Calculated properties

1. β-Y2Si2O7 (C2/m): M06-2X calculated widest gap near the Fermi level 8.999 eV, calculated gap between filled and empty levels 8.999 eV
2. trigonal CaCo2P2 (P3221), rhodium substitutional on cobalt (site 2 of 2), 1 in 12: HISS (remark: doubtful: the k-points may have missed a band edge, or a crossing of bands) calculated widest gap near the Fermi level 0.832 eV, calculated gap between filled and empty levels 0.832 eV